crystal & space group & case & method & remark & result \\
\hline
Ta(NMe2)5 adsorbed on hydroxylated β-Ga2O3(010), with 5.8 terminal OH and 5.8 bridging OH per nm² & - & non-dissociative adsorption, θ = 0.73 nm⁻² & r2SCAN+rVV10 & - & shortest hydrogen bond (O-H···N, from the surface's H to the acceptor) 1.79 Å; largest change in Ta-N bond length on adsorption 0.081 Å; largest change in C-N bond length on adsorption 0.014 Å \\
hydroxylated m-HfO$_{2}$($\bar{1}$11) surface with 2.3 nm⁻² terminal and 2.3 nm⁻² bridging OH & - & reaction O-H* + SiH2Me2 → O-SiHMe2* + H2 (first ligand exchange), 1.31 nm² surface cell & HSE06-D3(BJ)//r2SCAN+rVV10 & other bonds change too & calculated gap of the thin slab with its surface states (at the transition state) 5.37 eV; calculated gap of the thin slab with its surface states (after the step, with any gaseous product gone) 5.71 eV; highest occupied level of the slab (after the step, with any gaseous product gone, relative to vacuum) -7.01 eV; lowest unoccupied level of the slab (after the step, with any gaseous product gone, relative to vacuum) -1.30 eV \\
Si$_{0.5}$Ge$_{0.5}$(100) with each Si–Ge dimer capped by OH at Si and H at Ge, alternating sides along the row & - & etch step (*GeH)(*Si)2Si(OH) + H2O(g) + H2O(g) → (*GeH)(*Si)Si(OH)2 + *SiH + H2O(g) (H2O breaking the Si-Si back bond, with a second H2O as the proton's relay), scission of the 2.36 Å bond at the Si center initially coordinated by one O (1.66 Å), two Si (2.35, 2.36 Å) and one Ge (2.47 Å), 1.22 nm² cell & RPBE//r2SCAN+rVV10 & not checked against measurements; one random arrangement of the alloy & co-adsorption energy of both molecules before reaction (negative if bound) -0.57 eV; reaction energy (from the separated reactants to the separated products) -0.03 eV; reaction energy (from the separated reactants to the adsorbed products, before desorption) -0.23 eV; desorption energy of the gaseous product 0.21 eV \\
diamond cubic Si & Fd$\bar{3}$m, cubic & Au on a lattice site complexed with N on a lattice site (Au$_{Si}$–N$_{Si}$), lowest formation energy configuration for each q & r²SCAN & the spin is unsure & lowest principal value of the elastic dipole (positive if it expands the crystal) (charge 0) -15.3 eV; middle principal value of the elastic dipole (positive if it expands the crystal) (charge 0) -15.3 eV; highest principal value of the elastic dipole (positive if it expands the crystal) (charge 0) -1.5 eV \\
CuAl2 & I4/mcm & free-standing 0.75 nm thick (101) film, 12 atomic layers, both faces Al-terminated and cut 0.34 Å above the next Cu layer, 300 K, current along [010] & r²SCAN & not checked against measurements & ballistic conductance per width (Fermi level shifted by +0.2 eV) 6.39 G₀/nm \\
CH$_{4}$ on the mixed silicon/titanium-terminated Ti$_{5}$Si$_{3}$ (0001) surface & - & - & optB88-vdW//rev-vdW-DF2 & the same calculation in rev-vdW-DF2 missed its lab check; the program warned about an electronic state & adsorption energy (negative if bound) -0.24 eV \\
CF$_{3}$C(O)$_{2}$CHC(CF$_{3}$)O(ads) → CF$_{3}$C(O)$_{2}$CC(CF$_{3}$)O(ads) + H(ads) on the Ir(100) surface & - & - & harmonic transition-state theory on r2SCAN+rVV10//rev-vdW-DF2 & the same calculation in rev-vdW-DF2 missed its lab check on barriers & log10 of the forward rate constant in s⁻¹ (200 °C) 8.1; log10 of the forward rate constant in s⁻¹ (300 °C) 9.0; log10 of the forward rate constant in s⁻¹ (400 °C) 9.6; log10 of the backward rate constant in s⁻¹ (300 °C, per site at unit coverages) 4.7 \\
orthorhombic RhSi & Pnma, orthorhombic & freestanding 1.28-nm-thick (001)-oriented thin film, 16 atomic planes, Si termination top and bottom, bulk-truncated d$_{12}$(Si–Rh) = 0.93 Å, 300 K, I ∥ [010] & r²SCAN & not checked against measurements & ballistic conductance per width (Fermi level shifted by -0.2 eV) 6.32 G₀/nm; ballistic conductance per width (Fermi level shifted by -0.1 eV) 7.07 G₀/nm; ballistic conductance per width (Fermi level shifted by +0.1 eV) 9.74 G₀/nm; ballistic conductance per width (Fermi level shifted by +0.2 eV) 11.4 G₀/nm \\
the second transition state in the aqueous cleavage of the Si-O bond of Si(OSiH3)2(O⁻)-OSiH3 (a cluster model of SiO2 in an alkali) by H3PO4 & - & 3 further explicit waters, etchant at 1 mol/L, associative path; at this point: Si-O breaks and H transfer & B3LYP-D4/C-PCM & - & Si-O distance (bond to the leaving group) 2.187 Å; magnitude of the imaginary frequency 86 cm-1 \\
InP (110) surface, bare before adsorption, with 0.7 × 10¹⁴ O atoms/cm² adsorbed & - & reaction H2O(g) → O(surface) + H2(g), surface unit cell of 1.47 nm² & HSE06//r2SCAN+rVV10 & r2SCAN+rVV10 missed its lab check on metals; this coverage is unstable against its neighbours, or a lower structure was missed & mean reaction energy (from zero up to this coverage) 1.08 eV \\
amorphous GaZnO_x (Ga/Zn = 5/1) & - & H atom (neighbours Zn at 1.72 Å (which has 4 O), Ga at 1.79 Å (4 O); nearest O at 2.42 and 2.54 Å) at an O vacancy holding one H (charge -1; as H on metal; the missing O was bonded to 2 Ga and 1 Zn; nearest metals Ga at 1.6 Å, Ga at 1.6 Å, Zn at 2.3 Å, Ga at 2.9 Å and Ga at 3.1 Å) & r²SCAN & such values missed their lab check, which had only other elements; a learned potential made the glass; metals trap two of the electrons & quadrupole coupling C_Q of ²H -0.037 MHz; field-gradient asymmetry η 0.46 \\
amorphous InZnO_x (In/Zn = 5/1) & - & O atom (bonded to 4 In; 3.06 Å from the defect) at an O vacancy (charge +2; the missing O was bonded to 3 In; nearest metals In at 2.3 Å, In at 2.4 Å, In at 2.4 Å, In at 3.2 Å and In at 3.5 Å) & r²SCAN & such values missed their lab check; a learned potential made the glass & quadrupole coupling C_Q of ¹⁷O -1.02 MHz; field-gradient asymmetry η 0.85 \\
diamond (C) & - & Pt on a lattice site (Pt$_{C}$), lowest formation energy configuration for each q & HSE06 & the spin is unsure & transition level above the valence band top at a hydrostatic volume change of -1.5% (+1/0) 2.451 eV; transition level above the valence band top at a hydrostatic volume change of +1.5% (+1/0) 2.404 eV; transition level above the valence band top at -2% biaxial strain in the (001) plane in the most favourable orientation (+1/0) 2.183 eV; transition level above the valence band top at +2% biaxial strain in the (001) plane in the most favourable orientation (+1/0) 1.935 eV; transition level above the valence band top at -1% strain under uniaxial stress along [110] in the most favourable orientation (+1/0) 2.329 eV; transition level above the valence band top at +1% strain under uniaxial stress along [110] in the most favourable orientation (+1/0) 2.195 eV \\
rutile SnO$_{2}$ & - & Sn-site vacancy (V$_{Sn}$), spin magnetic moments of 0 and 1 μB in charge states 0 and -1, respectively, metastable in charge state 0 & HISS & the same atoms are lower as another defect; a lower electronic state was found; one vibration describes it poorly; from an extrapolated curve; such values missed their lab check & Huang Rhys factor (charge -1, from the geometry of charge 0) 130 \\
Mg_i in amorphous Ta$_{3}$N$_{5}$ & - & q = +2, midgap Fermi level, mean over the most stable site in each supercell & r²SCAN & not checked against measurements; a learned potential made the glass; the glass settled further in some cells & solution energy (against bulk Mg) -3.52 eV; solution energy (against a free Mg atom) -5.23 eV \\
amorphous GaZnO_x (Ga/Zn = 1/2) & - & O atom (bonded to 1 Ga and 3 Zn; 3.41 Å from the defect) at interstitial H (charge +1; as a hydroxyl; nearest metals Zn at 2.3 Å, Zn at 2.4 Å, Ga at 2.5 Å, Zn at 2.8 Å and Zn at 3.0 Å) & r²SCAN & not checked against measurements; a learned potential made the glass; without the cell's charged background, about 0.2 eV higher per unit of positive charge; with the core hole its sign may differ & initial-state O 1s binding-energy shift (relative to its element's mean in the defect-free film) 0.29 eV; initial-state O 1s binding-energy shift (relative to the same atom without the defect) -0.06 eV \\
bilayer of BiTeBr (Te-Bi-Br from the bottom) in AbC CaB stacking & - & site order: bottom to top, uppercase = anion & LDA & not checked against measurements & energy relative to AbC AbC stacking 86.32 meV per unit cell; interlayer spacing between the facing atomic planes 3.711 Å; electrostatic potential step (vacuum above minus below) -1325.4 mV \\
near-interfacial O vacancy in the HfO$_{2}$/InP(001) heterostructure (In-terminated substrate) & - & 0.3 Å into the amorphous HfO2 from interface 1, the upper cation-terminated (001) face of InP against HfO2, at a site bonded to 1 Hf + 2 In & HSE06 & one site in one model & net spin moment (charge state +1) 1 μB; shortest distance across the vacancy, Hf-In (charge state +1) 3.02 Å; largest Hirshfeld spin of one atom, on In (charge state +1) 0.36 μB \\
Ga3AlP4 & P-43m & Rh on Ga's site, an ordered alloy & DD-RSH-CAM & a charge may not be stable & highest stable charge 2 e; lowest stable charge -2 e \\
bare (110)-oriented molybdenum surface & - & surface Mo atom (bonded to H and 10 Mo, and to C and Ru of the adsorbate; 0.1 Å above the adsorbate-free surface's top heavy atom) beside intact adsorbed (benzene)(1,3-cyclohexadiene)ruthenium, adsorbate coverage of 0.89 per nm² & r2SCAN on r2SCAN+rVV10 geometries & partly dissociated, with a bond stretched by over 18% & Bader charge of Mo (ground state) 0.18 e; Bader charge of Mo (with the core hole, counting its charge) -0.26 e \\
yttrium on the boron site in freestanding monolayer h-BN & - & - & dielectric-dependent range-separated hybrid r2SCAN & - & most stable charge with Fermi level in mid gap 0.00 e; highest stable charge 1 e; lowest stable charge -1 e \\
CH$_{3}$CHCH$_{2}$N(CH$_{3}$)CH$_{3}$ on (010)-oriented NiSi with a mixed Ni/Si terminating layer (crystal axes chosen so that b < a < c) & - & - & rev-vdW-DF2 & this method missed its lab check & formation energy (against CH4(g), NH3(g) and H2(g)) 2.37 eV \\
θ-Al$_{2}$O$_{3}$ & C2/m, monoclinic & Mg replacing Al complexed with an O-site vacancy (Mg$_{Al}$–V$_{O}$), charge 0, spin 1/2, on the O site with 3 Al at a mean 1.83 Å and the Al site with 6 O at a mean 1.93 Å, about C1 symmetry, nucleus: Al with 3 O at 1.74 to 1.78 Å, with the most spin & HSE06 & this charge is never the stable one & quadrupole coupling eQVzz/h of ²⁷Al 8.56 MHz; field-gradient asymmetry η 0.57; net spin on the atom (in its Voronoi cell) 0.456 electrons; net s spin on the atom (in its PAW sphere) 0.058 electrons; net p spin on the atom (in its PAW sphere) 0.074 electrons; net d spin on the atom (in its PAW sphere) 0.012 electrons \\
gas-phase dissociation V(SiMe3)Cl3 → V(SiMe3)Cl2 + Cl & - & - & r2SCAN-D4//ωB97X-D3(BJ) & not checked against measurements & bond dissociation energy at 0 K 3.93 eV \\